Simulation summary

optB88-vdW//rev-vdW-DF2 predicts that an adlayer of CN on Ni/Si-terminated NiSi(010) (axes b < a < c) (1.16 nm² cell) (remark: not checked against measurements; lies above a mixture of thinner and denser layers in rev-vdW-DF2) has a Ē_f per adsorbate (θ = 8.7 nm⁻², zero of energy: CH₄(g), NH₃(g), H₂(g)) of 2.49 eV and a Ē_f per adsorbate (θ = 10.4 nm⁻², zero of energy: CH₄(g), NH₃(g), H₂(g)) of 2.79 eV.
RPBE//rev-vdW-DF2 gives CH3CHCH adsorbed on Ru(0001) (remark: the same calculation in rev-vdW-DF2 missed its lab check) an E_f (vs. CH₄(g), H₂(g)) of 2.80 eV.
r2SCAN gives interstitial Br in Mo (Im-3m) (another low site, Br next to 8 Mo, 1.76 Å from the nearest ideal Mo site) (remark: rough, from a coarse k-mesh) a trace of the relaxation volume tensor of 25.2 Å3.
one-shot HSE06 on r²SCAN+rVV10 orbitals and geometries predicts that an isolated Al₂O₃(001) slab of 7 cation layers built from the θ phase (C2/m) (indices in the a, b, c = 11.8, 2.9, 5.6 Å setting, adsorbate-free) (remark: not checked against measurements) has a γ_surf (mean of both faces) of 1.75 J/m2, an energy relative to the bulk α (corundum, R-3c) phase of 312.5 meV per cation and an energy of the crystal that it was cut from relative to the bulk α (corundum, R-3c) phase of 45.1 meV per cation.
r2SCAN gives a Zn atom (bonded to 4 O; 2.61 Å from the defect) at interstitial H (charge +1; as a hydroxyl; nearest metals Zn at 2.4 Å, Zn at 2.6 Å, Zn at 2.6 Å, Zn at 2.6 Å and Zn at 2.7 Å) in amorphous gallium zinc oxide with an atomic Ga:Zn ratio of 1:5 (remark: such values missed their lab check; a learned potential made the glass) a zinc-67 quadrupolar coupling C_Q of 20.8 MHz and a quadrupole asymmetry parameter η of 0.19.
HISS gives interstitial H near the interface of amorphous Al2O3 on amorphous SiO2 (3.6 Å into the amorphous SiO2 from interface 2, bonded to 1 O at charge +1, bonded to 1 Si at charge -1) (remark: one site in one model; the same calculation in HSE06 missed its lab check) a thermodynamic charge-state transition energy (+1/-1) measured from the valence band top of amorphous Al₂O₃ of 4.83 eV.
RPBE gives S substituting for Al at the metastable form of the coincidence interface of RuAl(110) with O-terminated α-quartz SiO2(0001) (solute coverage 1 atom per 1.26 nm², 10:6 coincidence cell, 0° rotation, SiO₂ strained 1.1% and -1%) (remark: the same calculation in r2SCAN missed its lab check; an idealized interface, with no sites tried inside the SiO2; the partner has distorted; the clean interface may be only metastable; the host has moments that may be an artifact; the interface was relaxed in a higher electronic state; the conductor would break within itself first; the fracture surfaces are metastable; the bare oxygen-rich face may have a lower form) a solute-induced change in the work of separation per solute atom in the Rice-Wang model, solute on the RuAl side after fracture (negative = embrittling) of -1.05 eV.
scalar-relativistic MP2 predicts that the Be + Ir system (two neutral atoms in free space) (lowest-energy state found, with respect to the isolated atoms) (remark: not checked against measurements) has an energy relative to the separated atoms at R = 0.15 Å of 8962.5 eV, an energy relative to the separated atoms at R = 0.2 Å of 4937.2 eV, an energy relative to the separated atoms at R = 0.25 Å of 3012.7 eV, an energy relative to the separated atoms at R = 0.3 Å of 1973.8 eV, an energy relative to the separated atoms at R = 0.35 Å of 1344.5 eV and an energy relative to the separated atoms at R = 0.4 Å of 937.3 eV.
r²SCAN+rVV10 gives the nonpolar orthorhombic Pbcn polymorph of HfO₂ at an Ba cation fraction of 9.38% and a compensating O-vacancy site fraction of 4.69% (0 GPa, Hf₂₉Ba₃O₆₁ quasirandom supercell, single configuration) an effective coordination number of Ba of 6.9, an average bond length lav of Ba of 2.618 Å, an effective coordination number of Hf of 5.8, an average bond length lav of Hf of 2.094 Å, an effective coordination number of O of 2.9 and an average bond length lav of O of 2.100 Å.
r²SCAN+rVV10 gives one Ne atom on free-standing monolayer 1H-MoS2 with one Mo vacancy (in its well within the opening) a distance from the midplane of the sheet of 0.00 Å, a lateral offset from the center of the defect of 0.00 Å, a partial charge on Ne (Bader) of -0.10 e, a nearest-neighbour Ne(guest)–S(sheet) separation of 2.66 Å, an enlargement of the opening, measured as the mean in-plane movement of the guest's nearest neighbours away from it of 0.13 Å and a maximum displacement of the membrane atoms of 0.20 Å.
transition-state theory on rev-vdW-DF2//r²SCAN+rVV10 predicts that the reaction Ru(EtCp)2 → C14H17Ru* + H* (by C-H scission; Ru(EtCp)2 = bis(ethylcyclopentadienyl)ruthenium) at a full inhibitor layer of diethyl sulfide (bound by Et2S → C4H9S* + ½ H2; 2.7 per nm²) on bare copper(111) (1.48 nm² supercell, gas pressure 10 Pa) (remark: not checked against measurements; an unconfirmed saddle; assumes that the H is carried off; the inhibitors move aside, over an unknown barrier; with estimated vibrations) has a log₁₀ of the net reaction rate per surface site (s⁻¹) at 150 °C, side reactions ignored of -13.6, a log₁₀ of the net reaction rate per surface site (s⁻¹) at 250 °C, side reactions ignored of -11.1 and a log₁₀ of the net reaction rate per surface site (s⁻¹) at 350 °C, side reactions ignored of -9.4.
PBEsol on r²SCAN+rVV10 geometries predicts that (Y, P) co-doped rutile TiO₂ with 1 Y and 1 P on Ti sites in 8 formula units (most stable of the configurations tested, unstressed P1 structure, axes as in ideal rutile with a ≤ b) (remark: this method missed its lab check) has a high-frequency dielectric constant along a of 5.49, a clamped-ion permittivity along the b axis of 5.76 and a c-axis electronic dielectric constant of 6.41.
r²SCAN-D4//PBE0-D3(BJ) predicts that the gas-phase reaction ScCp2Me → ScCp2 + Me (remark: not checked against measurements) has a bond strength as the dissociation enthalpy at T = 298 K of 241.6 kJ/mol.
harmonic transition-state theory on RPBE//rev-vdW-DF2 gives the splitting of surface-bound NH₂ into adsorbed NH and one hydrogen adatom on the silicon-terminated (112) face of tetragonal MoSi₂ precovered with 9.7 nitrogen atoms per square nanometer (slab area 1.24 × 10⁻¹⁴ cm² per cell) (remark: the surface itself rearranges; the layer has a lower arrangement that the search missed; the barrier may be too high, as the path starts above the reactants' lowest state; may include a further rebuilding of the surface; the barrier may be too low, as DFT didn't follow the whole path) a log₁₀ of the forward rate constant kf (s⁻¹) at 200 °C of -10.4, a log₁₀ of the forward rate constant kf (s⁻¹) at 300 °C of -6.5 and a log₁₀ of the forward rate constant kf (s⁻¹) at 400 °C of -3.7.
DD-r²SCAN gives a substitutional In dopant in diamond cubic elemental silicon (Fd3̄m) (μ_tot(q = 0) = 1 μB, μ_tot(q = -1) = 0 μB) (remark: depends on the cell's size; such values missed their lab check) a relaxation energy in charge state 0, from the equilibrium geometry of charge state -1 of 0.02 eV, a SHR in charge state 0, from the geometry of charge state -1 of 0.98, a ħΩ (charge 0, 0/-1 configuration coordinate) of 24 meV, a relaxation energy in charge state -1, from the equilibrium geometry of charge state 0 of 0.03 eV, a SHR in charge state -1, from the geometry of charge state 0 of 1.1 and a ħΩ (charge -1, 0/-1 configuration coordinate) of 29 meV.
r²SCAN-D4/SMD//B3LYP-D4 gives the aqueous oxidation of the Si-Si bond of SiH2(OH)-SiH2BH3⁻ (a cluster model of boron-doped silicon) by H2O2 (microsolvated by 3 additional H2O, etchant at 1 M, multistep oxidative route, not the lowest identified) (remark: this method missed its lab check) an effective activation Gibbs energy at 25 °C (maximum rise above the lowest preceding minimum, reactants included) of 85.0 kJ/mol.
transition-state theory on HSE06-D3(BJ)//r²SCAN+rVV10 predicts that tricarbonyl(trimethylenemethane)ruthenium adsorbed on a full inhibitor layer of bis(dimethylamino)dimethylsilane (bound by SiMe2(NMe2)2 + H* → SiC4H12N* + C2H7N; 1.4 per nm²) on native copper oxide modeled as Cu₂O(100) with 5.6 bridging OH nm⁻² (1.43 nm² supercell, gas pressure 10 Pa) (remark: not checked against measurements; with estimated vibrations) has a log10(θ) at adsorption-desorption equilibrium for the intact molecule, 250 °C, reactions ignored of -7.7.
HSE06 predicts that a Si atom (bonded to 4 O at 1.62 to 1.66 Å; 2.7 Å into the amorphous SiO2 from the Si/SiO2 interface at the channel's upper face) in a stack of HfO₂/nitrided SiO₂/Si(001) (remark: one small model of the interface) has a ground-state IAO charge of Si of 1.79 e.
r²SCAN+rVV10//rev-vdW-DF2 predicts that the dissociation of adsorbed HCOOH into adsorbed HCOO and H on CH₃C-precovered Rh(111) (4.0 CH₃C per nm²) (slab area 1.01 × 10⁻¹⁴ cm² per cell) (remark: the same calculation in rev-vdW-DF2 missed its lab check on clean surfaces' barriers; the slab's lower magnetic state isn't used) has an activation barrier relative to the adsorbed reactant of 0.25 eV, an ETS − E(separately adsorbed products) of 1.05 eV and a ΔEa,app (covered − clean), with gas-phase reference states of -0.14 eV.
transition-state theory on optB88-vdW//r²SCAN+rVV10 predicts that the reaction O-H* + HfI4 → O-HfI3* + HI on methylated a-SiO₂ (SiOCH model) with 2.8 Si-CH₃ and 1.4 OH per nm² (1.45 nm² supercell, gas pressure 10 Pa) (remark: r2SCAN+rVV10 missed its lab check on sticking probabilities; one patch of a glass that a learned potential made; the slab may have a lower form) has a log₁₀ of the net reaction rate per surface site (s⁻¹) at 150 °C, side reactions ignored of 4.0, a log₁₀ of the net reaction rate per surface site (s⁻¹) at 250 °C, side reactions ignored of 3.8, a log₁₀ of the net reaction rate per surface site (s⁻¹) at 350 °C, side reactions ignored of 3.3 and a log₁₀ of the net reaction rate per surface site (s⁻¹) at 450 °C, side reactions ignored of 2.7.
RPBE//rev-vdW-DF2 gives CH₂CHCHC adsorbed on the W(110) surface (remark: the same calculation in rev-vdW-DF2 missed its lab check) an E_f (vs. CH₄(g), H₂(g)) of 3.75 eV.
HISS predicts that vacant O site in amorphous In–Zn oxide (In:Zn = 5:1) (174-atom cell, configuration 5, Fermi energy at the conduction band edge, ½O₂ reference) (remark: a learned potential made the glass; not checked against measurements; corrected for the glass's own relaxation) has a formation energy at the most stable site in charge state +2 of 2.27 eV.
RPBE//rev-vdW-DF2 predicts that ring-C6 adsorbed on Al/Rh-terminated RhAl(110) (ring-C6: a ring of bare carbon atoms) (remark: the same calculation in rev-vdW-DF2 missed its lab check) has an E_f (vs. CH₄(g), H₂(g)) of 14.76 eV.
LAK on r²SCAN geometries gives a Zn atom (bonded to 4 O; 3.25 Å from the defect) at an O vacancy (charge 0; the missing O was bonded to 3 In and 1 Zn; nearest metals In at 1.9 Å, In at 2.2 Å, Zn at 2.3 Å, In at 2.3 Å and Zn at 3.2 Å) in amorphous oxide with a metal composition of In:Ga:Zn = 4:2:3 (remark: such values missed their lab check; a learned potential made the glass; it may ionize in a larger cell) a zinc-67 quadrupolar coupling C_Q of 14.3 MHz.